| compound | system | theory | remark | reaction enthalpy ΔH at T = 298 K [eV] |
|---|---|---|---|---|
| the reaction 1/2 [RuCl2(CO)3]2(g) + 2 HI(g) → Ru(s) + 3 CO(g) + I2(g) + 2 HCl(g) | - | CCSD(T) with measured sublimation enthalpies | - | 2.30 |
| reaction Ir(Me-amd)(CO)2(g) → Ir(s) + 1/2 CH3CHNCH3(g) + 1/2 CH3NCCH2(g) + CH2NH(g) + 2 CO(g) | Me-amd: N,N'-dimethylacetamidinate | ωB97M(2) with measured sublimation enthalpies | the same calculation in ωB97M-V missed its lab check | 3.05 |
| reaction Mo(N(CH3)2)4(g) + 4 HI(g) → Mo(s) + 2 CH3NCH2(g) + 4 CH3I(g) + 2 NH3(g) | - | ωB97M(2) with measured sublimation enthalpies | the same calculation in ωB97M-V missed its lab check | -0.84 |
| reaction Rh(CH2CHCH2)3(g) + 51/2 H2O2(g) → Rh(s) + 9 CO2(g) + 33 H2O(g) | - | ωB97M(2) with measured sublimation enthalpies | the same calculation in ωB97M-V missed its lab check | -86.01 |